[r²SCAN+rVV10//rev-vdW-DF2] reaction HI* → H* + I* on Ru(0001) precovered with 3.1 Me-amd per nm², 1.59 nm² cell, Me-amd: N,N'-dimethylacetamidinate (remark: the same calculation in rev-vdW-DF2 missed its lab check on clean surfaces' barriers; the saddle is mainly another motion than the bond's breaking): activation barrier from the adsorbed reactant = 0.07 eV, reverse activation barrier from the separately adsorbed products = 2.74 eV
[RPBE//rev-vdW-DF2] reaction Rh(EtCp)(chd)* → Rh(cyclo[CH2CHCHCHCHCH])(EtCp)* + H* on Rh(211) precovered with 7.3 CO per nm², 1.78 nm² cell, chd: 1,3-cyclohexadiene (remark: the barrier may be far too high, as the path may not begin at the reactant's lowest pose; the barrier may be too low, as DFT didn't follow the whole path; the reactant is unbound in this method, so this means little): activation barrier from the adsorbed reactant = 2.19 eV